DFT results

We ran r2SCAN on an O atom (bonded to 3 In and 1 Ga; 3.70 Å from the defect) at an O vacancy (charge +2; the missing O was bonded to 4 In; nearest metals In at 2.2 Å, In at 2.3 Å, In at 2.3 Å, In at 2.5 Å and In at 3.6 Å) in amorphous In-Ga oxide (In:Ga = 2:1) (remark: such values missed their lab check; a learned potential made the glass; the sign means little, as η is near 1) and found that its quadrupole coupling C_Q of ¹⁷O is -1.10 MHz and its field-gradient asymmetry η is 0.90.
When Ca on La's site in cubic La2O3 [Ia-3] (on the 24d site with 6 O neighbours at a mean 2.45 Å) is calculated with r2SCAN, the distance from the Ca atom to its nearest neighbour, O (charge +1) is 2.34 Å, the displacement of the Ca atom from the lattice site (charge +1) is 0.26 Å, the distance from the Ca atom to its nearest neighbour, O (charge -1) is 2.42 Å and the displacement of the Ca atom from the lattice site (charge -1) is 0.02 Å.
When a free-standing 1.62 nm diameter [110] nanowire of TaAs [I41md] (58 atoms per repeat, as Ta29As29) is calculated with RPBE on rescaled r2SCAN geometries (remark: not checked against measurements; partly reconstructed from the ideal cut; a lower structure may have been missed), the excess energy over the bulk crystal (0 K) is 0.348 eV/atom and the excess energy per nominal surface area (0 K) is 1.28 J/m².
When a Cu substitutional on Ga paired with a Si substitutional on As in GaAs (gallium monoarsenide) (lowest formation energy configuration for each q) is calculated with r2SCAN (remark: the pair may not be bound; one charge would lose its carrier to a band), the transition level above valence band (-2/-3) is 1.13 eV, the pressure coefficient of the transition level's height above the valence band (-2/-3) is 20 meV/GPa and the pressure coefficient of the transition level's depth below the conduction band (-2/-3) is 90 meV/GPa.
When Ru2Al3 [I4/mmm] (Os2Al3-type structure, in tension along [110], other stresses relaxed) is calculated with r2SCAN (remark: past the first instability in r2SCAN), the true tensile stress (at 10% tensile strain) is 24.3 GPa, the true tensile stress (at 12.5% tensile strain) is 27.7 GPa, the true tensile stress (at 15% tensile strain) is 30.3 GPa, the true tensile stress (at 17.5% tensile strain) is 32.2 GPa, the true tensile stress (at 20% tensile strain) is 33.4 GPa and the true tensile stress (at 22.5% tensile strain) is 34.2 GPa.
We ran transition-state theory with Eckart tunneling on ωB97M-V//ωB97X-D3(BJ) on the gas-phase oxidative addition TaHCp2 + Si2H6 → TaH(SiH3)2Cp2 (remark: this method missed its lab check on rates; spin-contaminated; needs a change of spin, so may be far slower; may be far slower at low pressure; strong spin-orbit coupling is left out) and found that its log10 of the rate constant in cm³ molecule⁻¹ s⁻¹ (100 °C, singlet path, high-pressure limit) is -19.8, its log10 of the rate constant in cm³ molecule⁻¹ s⁻¹ (200 °C, singlet path, high-pressure limit) is -18.8, its log10 of the rate constant in cm³ molecule⁻¹ s⁻¹ (300 °C, singlet path, high-pressure limit) is -18.1 and its log10 of the rate constant in cm³ molecule⁻¹ s⁻¹ (400 °C, singlet path, high-pressure limit) is -17.6.
When a Ca substitutional on Al paired with a N vacancy defect in AlN (aluminium nitride) (charge +1, spin 1/2, about Cs symmetry, nucleus: Al with 4 N at 1.85 to 1.91 Å, 2.94 Å from the atom with the most spin, mean of 2 alike) is calculated with PBEsol on HSE06 geometries (remark: the isotropic part lacks core polarization), the isotropic ²⁷Al hyperfine coupling a is 11.1 MHz and the axial ²⁷Al hyperfine coupling b (A∥ = a + 2b) is 0.78 MHz.
We ran PBEsol ΔSCF on r2SCAN+rVV10 geometries on an O atom (in C2H5O; bonded to C, and to Hf of the surface; accepting an H bond from O) of reacted EtOH (split into C2H5O (on Hf) and H (on O)) on pristine am-HfO₂ surface (areal coverage of 0.84 per square nanometer) (remark: its lab check passed, but had no case like this; one small patch, and a learned potential made the glass; other products may be lower) and found that its core-level O 1s binding energy (from the vacuum level of the adsorbate-free surface, calibrated to one measured line) is 536.54 eV and its core-level O 1s binding-energy shift (relative to the substrate's own line) is 0.77 eV.
We ran HSE06 on an O vacancy defect in argutite (germanium(IV) oxide) (total spin moment of 0 μB in the +2 charge state and 1 μB in the +1 charge state) (remark: one charge is never the lowest (negative U); such energies were too low in their lab check) and found that its vertical photoionization energy (electron release from charge +1) is 2.39 eV and its vertical emission energy if radiative (hole capture at charge +1) is 1.39 eV.
We ran HSE06 (partly with r2SCAN force constants) + T-matrix and Boltzmann transport on a Ge substitutional on Zn in ZnSe (zinc monoselenide) (N_defect = 1e20 cm^-3, charge state +2, free-carrier scattering omitted) (remark: the same calculation in r2SCAN missed its lab check on dopants that give free carriers; the defect's scattering is probably a little low; the change in the bonds probably reaches beyond the atoms calculated) and found that its lattice thermal conductivity at 200 K is 20.1 W/(m K), its lattice thermal conductivity at 400 K is 10.3 W/(m K) and its lattice thermal conductivity at 600 K is 6.70 W/(m K).
When a Zn atom (bonded to 4 O; 2.96 Å from the defect) at interstitial H (charge -1; as H on metal; nearest metals Ga at 1.6 Å, Ga at 2.7 Å, Zn at 2.8 Å, Zn at 3.0 Å and Ga at 3.0 Å) in amorphous Ga-Zn oxide (Ga:Zn = 2:1) is calculated with LAK on r2SCAN geometries (remark: such values missed their lab check; a learned potential made the glass; usually not the lowest form at this charge; includes a lasting rearrangement of the glass), the quadrupole coupling C_Q of ⁶⁷Zn is 27.7 MHz.
We ran HSE06 on O_i near the amorphous SiO₂/amorphous InGaZnO₄ interface, model 2 (0.4 Å from interface 2 in a-SiO₂, bonded to 2 O for q = +2 and to 1 Si + 2 Zn for q = -2) (remark: one site in one model; this method missed its lab check) and found that its effective correlation energy U (charge +1) is 0.03 eV.
We ran optB86b-vdW on a bilayer of GaSe-type GaInTe2 (Te-Ga-In-Te from the bottom) midway between AbbA BccB and AbbA CaaC stacking (anion positions in capital letters, lowest atomic plane first) (remark: not checked against measurements; sensitive to the choice of valence shells) and found that its energy relative to AbbA BccB stacking is 25.46 meV per unit cell and its interlayer spacing between the facing atomic planes is 3.469 Å.
We ran transition-state theory on r2SCAN+rVV10 on Ru/Cu(2 ML)/Rh(111) (single adatom, pseudomorphic film) (remark: not checked against measurements; the program warned about an electronic state; the slab's magnetism may be an artefact; the added element's arrangement is assumed; the prefactor is assumed, and may be tenfold off; only a scale, as the barrier is under 3 kT) and found that its rate per path of hopping in the easiest direction (25 °C) is 4.1e+11 s⁻¹, its rate per path of hopping in the easiest direction (100 °C) is 8.8e+11 s⁻¹, its rate per path of hopping in the easiest direction (250 °C) is 2.3e+12 s⁻¹ and its rate per path of hopping in the easiest direction (400 °C) is 4.2e+12 s⁻¹.
We ran harmonic transition-state theory on rev-vdW-DF2 on the splitting of adsorbed SiBrCH₃ into adsorbed SiCH₃ and one bromine adatom on the silicon-terminated (210) face of HfSi (axis lengths b < c < a) (remark: this method missed its lab check on barriers; only an estimate, as no saddle converged) and found that its log10 of the forward rate constant in s⁻¹ (200 °C) is 12.0, its log10 of the forward rate constant in s⁻¹ (300 °C) is 12.1, its log10 of the forward rate constant in s⁻¹ (400 °C) is 12.2 and its log10 of the backward rate constant in s⁻¹ (300 °C, per site at unit coverages) is 12.4.
When the reaction RhCl₃* → RhCl₂* + Cl* on Si-terminated MnP-type RhSi(011) (axes b < a < c) precovered with 20.2 Rh per nm² (surface cell area 1.58 nm²) is calculated with r2SCAN+rVV10//rev-vdW-DF2 (remark: the same calculation in rev-vdW-DF2 missed its lab check on clean surfaces' barriers; the saddle is mainly another motion than the bond's breaking), the energy of the transition state relative to the gas-phase reactant is -6.56 eV.
When N at a substitutional site paired with H in an interstitial position in diamond (carbon) (total spin moment of 1 μB in the +1 charge state and 0 μB in the 0 charge state) is calculated with r2SCAN (remark: such values missed their lab check), the relaxation energy (charge +1, from the geometry of charge 0) is 0.42 eV, the Huang Rhys factor (charge +1, from the geometry of charge 0) is 3.5, the effective phonon energy (charge +1, along the +1/0 configuration coordinate) is 121 meV, the relaxation energy (charge 0, from the geometry of charge +1) is 0.61 eV, the Huang Rhys factor (charge 0, from the geometry of charge +1) is 4.6 and the effective phonon energy (charge 0, along the +1/0 configuration coordinate) is 133 meV.
When Sn at a substitutional site paired with Te at a substitutional site in Si (elemental silicon) (total spin moment of 0 μB in the +2 charge state and 1 μB in the +1 charge state) is calculated with DD-r2SCAN (remark: such barriers missed their lab check, and real ones can be far lower), the classical capture barrier from the configuration-coordinate curves (hole capture at charge +1) is 1.84 eV.
When the reaction CH₃Br* → CH₃* + Br* on Si-terminated ZrSi₂(021) (axes c < a < b) is calculated with harmonic transition-state theory on RPBE//rev-vdW-DF2, the log10 of the forward rate constant in s⁻¹ (200 °C) is 3.8, the log10 of the forward rate constant in s⁻¹ (300 °C) is 5.4, the log10 of the forward rate constant in s⁻¹ (400 °C) is 6.5, the log10 of the backward rate constant in s⁻¹ (300 °C, per site at unit coverages) is -12.4 and the log10 of the reaction probability per collision from the gas (300 °C) is -10.3.
We ran harmonic transition-state theory on r2SCAN+rVV10//rev-vdW-DF2 on CuI dissociation (CuI* → Cu* + I*) on Al-terminated θ-CuAl₂(001) carrying 6.2 preadsorbed C₂H₅ per square nanometre (surface cell area 1.46 nm²) (remark: the same calculation in rev-vdW-DF2 missed its lab check on clean surfaces' barriers; the surface itself rearranges; the layer rearranges into a higher form than its reference, and a lower one may exist; the layer has a lower arrangement that the search missed; the barrier may be too high, as the path starts above the reactants' lowest state; the saddle has no imaginary mode on a rigid slab) and found that its log10 of the forward rate constant in s⁻¹ (200 °C) is 4.3, its log10 of the forward rate constant in s⁻¹ (300 °C) is 5.7 and its log10 of the forward rate constant in s⁻¹ (400 °C) is 6.6.
When an In atom (bonded to 5 O at 2.11 to 2.26 Å) in amorphous In-Ga-Zn oxide (In:Ga:Zn = 2:3:1) (defect-free, quenched sample 6) is calculated with r2SCAN with semicore states (remark: such values missed their lab check, which had only other elements; a learned potential made the glass; the sign means little, as η is near 1), the quadrupole coupling C_Q of ¹¹⁵In is 179 MHz.
We ran rev-vdW-DF2 on the reaction Ru(CH2CHCHCH2)(PhEt)* + O* → Ru(cyclo[C(CHCH3)CHCHCHCHCH])(CH2CHCHCH2)* + OH* on Ru(0001) precovered with 7.5 O per nm² (1.59 nm² cell, PhEt: ethylbenzene) (remark: this method missed its lab check on clean surfaces' barriers; the barrier may be far too high, as the path may not begin at the reactant's lowest pose; the barrier may be too low, as DFT didn't follow the whole path; the clean surface's cell may differ in width) and found that its energy of the transition state less that on the clean surface, both relative to the gas is 1.34 eV.
When a Cr substitutional on Ga in ordered Ga₀.₂₅Al₀.₇₅P [P4̄3m] (alloy with an ordered atomic arrangement) is calculated with r2SCAN, the distance from the Cr atom to its nearest neighbour, P (charge +1) is 2.32 Å, the displacement of the Cr atom from the lattice site (charge +1) is 0.02 Å, the distance from the Cr atom to its nearest neighbour, P (charge 0) is 2.37 Å, the displacement of the Cr atom from the lattice site (charge 0) is 0.08 Å, the distance from the Cr atom to its nearest neighbour, P (charge -1) is 2.41 Å and the displacement of the Cr atom from the lattice site (charge -1) is 0.01 Å.
When Co interstitial in a-Ta₃N₅ (Fermi energy at midgap) is calculated with HSE06 on r2SCAN geometries (remark: not checked against measurements; a learned potential made the glass), the most stable charge state is 2 e.
When a Ru cluster with 2 atoms on θ-TaN(0001), the next N sites being fully occupied by NH (most favorable adsorption geometry found, cluster unreacted with the surface) is calculated with r2SCAN+rVV10 (remark: this method missed its lab check; the intact adatom is only metastable; rests on an intact structure that is metastable against reacting with the surface; the program warned about an electronic state; the slab's magnetism may be an artefact; an idealized termination), the binding energy per atom against isolated adatoms (positive if bound) is 0.20 eV and the energy to detach one atom as an isolated adatom is 0.40 eV.
When a C atom (in C4H13HfN2O; bonded to 3 H and N; one of 4 alike) of the adsorbed product of the step O-Hf(NMe2)3* + H2O → O-Hf(NMe2)2(OH)* + HNMe2 (earlier: Hf(NMe2)4 binds at O-H and loses NMe2 as HNMe2) on amorphous InGaZnO₄ with a surface OH density of 6.9 nm⁻² (areal coverage of 0.86 per square nanometer) is calculated with r2SCAN ΔSCF on r2SCAN+rVV10 geometries (remark: its lab check passed, but had no case like this; one small patch, and a learned potential made the glass; the surface is metastable, as it has a lower form; the product may have lower forms), the core-level C 1s binding energy (from the vacuum level of the adsorbate-free surface, calibrated to one measured line) is 290.57 eV.
When the reaction MoH2Cp2* → MoH2(Cp)* + (Cp)* on Mo(111) is calculated with rev-vdW-DF2 (remark: this method puts whole depositions too far uphill; an adsorbate's ring lies on the surface, and has nearly left its metal), the reaction energy (each species adsorbed separately) is -0.50 eV.
When Os solute in HfC (hafnium(IV) carbide) [Fm3̄m] (element-rich limits at μi = μi(pure element) or where a vacancy formation energy reaches zero, other compounds neglected) is calculated with optB86b-vdW on r2SCAN geometries (remark: the same calculation in r2SCAN missed its lab check), the equilibrium activation energy of diffusion by C vacancies, from its most stable site (Hf-rich) is 4.91 eV and the equilibrium activation energy of diffusion by C vacancies, from its most stable site (C-rich) is 9.16 eV.
When Al on In's site next to N on O's site in bixbyite In2O3 [Ia-3] (charge 0, C1 symmetry) is calculated with RPBE at r2SCAN's lattice, the bond length N-Al (at the defect) is 1.995 Å and the mean distance from Al to 5 O neighbours (for the defect's Al) is 1.984 Å.
When Ag diffusing by the vacancy mechanism in PtAl₂ (platinum dialuminide) [Fm3̄m] (substitutional on the Al site, paired with V_Al) is calculated with RPBE on r2SCAN geometries (remark: the same calculation in r2SCAN missed its lab check), the activation energy of diffusion at a fixed vacancy concentration is 0.83 eV.
We ran ωB97M-V/SMD//B3LYP-D4 on the aqueous reaction Si(NHSiH₃)(OH)₂-NHSiH₃ + F⁻ + NH₄⁺ (Si–N cleavage, silicon nitride cluster model) (3 additional explicit water molecules, 1 M preassociated etchant, associative pathway) (remark: this method missed its lab check) and found that its Gibbs energy of the product complex relative to the separated reactants (25 °C) is -5.3 kJ/mol.
We ran HSE06 ΔSCF on r2SCAN+rVV10 geometries on a V atom (in C3H8O2V; bonded to 2 O and H, and to O of the surface) of the adsorbed product of the step O-VO(OiPr)2* → O-VHO(OiPr)* + Me2C=O (earlier: VO(OiPr)3 binds at O-H and loses OiPr as iPrOH) on α-cristobalite SiO2(101) with 4.9 single silanols per nm² (coverage 0.61 per nm²) (remark: its lab check passed, but had no case like this; its calibration, in a metal, may not carry over; the product may have lower forms; less sure, as electrons probably drifted into a level that the hole pulls down; less sure for a transition metal in a compound) and found that its core-level V 2p3/2 binding energy (from the vacuum level of the adsorbate-free surface, calibrated to one measured line) is 522.73 eV.